DFT results

crystal  space group  system  theory  remark  Fermi contact hyperfine constant for ¹⁹F [MHz]  anisotropic hf coupling A_aniso of ¹⁹F (A∥ = A_iso + 2A_aniso) [MHz]  integrated spin magnetization in the atom's Voronoi volume [electrons]
quartz (SiO₂)  P3₂21, trigonal  F(O)–F(O) center, charge +1, spin 1/2, about C1 symmetry, nucleus: F with 1 Si at 1.59 Å, part of the defect, 2.68 Å from the atom with the most spin  DD-PBE0 on HSE06 geometries  this charge is never the stable one  526  170  0.107